rhodium silicide in Pnma, No. 62, niobium impurity atoms dissolved, chemical potentials bounded by the elemental phases or spontaneous vacancy formation, competing compounds not considered
functional: PBEsol on r2SCAN geometries
remark: the same calculation in r2SCAN missed its lab check; may not be converged with the cell's size; this route is in doubt
activation energy for Rh-vacancy-mediated diffusion at equilibrium under Rh-rich conditions, referenced to the most stable site: 6.39 eV
equilibrium activation energy for diffusion by the Rh vacancy mechanism, relative to its most stable site (Si-rich limit): 3.53 eV